DFT results

Crystal & Space group & Case & Theory & Result \\
\hline
Sc₂GaN₃ & #139 & - & PBEsol on HSE06 bands + spin-orbit coupling & electron mobility at 300 K (mean over directions) 236.3 cm²/(V s); electron mobility at 300 K (in the basal plane) 344.3 cm²/(V s); electron mobility at 300 K (along c) 20.20 cm²/(V s); electron mobility at 300 K (along the stress) 20.20 cm²/(V s); electron mobility at 300 K (across the stress, on average) 344.3 cm²/(V s); hole mobility at 300 K (mean over directions) 165.0 cm²/(V s) \\
ordered In₀.₅Ga₀.₅N & #115 & +2% biaxial strain parallel to (110) & PBEsol on HSE06 bands + spin-orbit coupling & electron mobility at 300 K (mean over directions) 3095 cm²/(V s); electron mobility at 300 K (in the strained plane, on average) 2967 cm²/(V s); electron mobility at 300 K (normal to the strained plane) 3350 cm²/(V s); hole mobility at 300 K (mean over directions) 221.0 cm²/(V s); hole mobility at 300 K (in the strained plane, on average) 122.1 cm²/(V s); hole mobility at 300 K (normal to the strained plane) 418.7 cm²/(V s) \\